We ran PBE0 on an O–S defect pair (ON–SN) in wurtzite aluminum nitride (remark: at or just beyond a band edge in HSE06) and found that its (0/-) thermodynamic transition level above the valence band edge is 6.14 eV and its (0/-) thermodynamic transition level below the conduction band edge is 0.18 eV. When a Sn–vacancy defect pair (SnGa–VAs) in zinc-blende gallium arsenide is calculated with DFT (r2SCAN) (remark: Sn_Ga–v_As can rearrange into a lower defect), the metastable (2+/+) thermodynamic transition level above the valence band edge is 0.49 eV and the metastable (+/0) thermodynamic transition level above the valence band edge is 0.33 eV. When the Cu2TeS3 (110) surface (Cc) (top layer S, then Te and CuS, from the bulk band edges) is calculated with hybrid DFT (HSE06), the E_vac − E_CBM is 4.1 eV. We ran DFT (r2SCAN) on a neutral vacant Ti site (VTi) in CuTiSi (Pnma) (Ti-rich conditions) and found that its E_f is 3.0 eV.